Simulation summary

PET-OMat-S (machine-learned potential) run on Zn3Mg3S2Te3Se [Cm, monoclinic], -1% strain applied along the [010] axis finished: energy difference ΔE with respect to the unstrained lattice = 0.501 meV atom⁻¹, tension-positive uniaxial stress = -0.582 GPa
GGA-PBEsol run on CdMgGe2As4 [I-4, tetragonal], -1% strain applied along the [100] axis finished: energy difference ΔE with respect to the unstrained lattice = 0.392 meV atom⁻¹, tension-positive uniaxial stress = -0.502 GPa
PET-MAD-S 1.6 (machine-learned potential) run on HfCo2Si2 [I4/mmm, tetragonal], -1.5% (100) biaxial strain finished: energy difference ΔE with respect to the unstrained lattice = 6.280 meV atom⁻¹, average in-plane stress (tensile positive) = -5.300 GPa
r²SCAN run on CdCu2GeS2Se2 [Fmm2, orthorhombic], -3.6% (001) biaxial strain, out-of-plane dimension fixed (remark: doubtful: two programs disagree under PBEsol) finished: energy difference ΔE with respect to the unstrained lattice = 29.70 meV atom⁻¹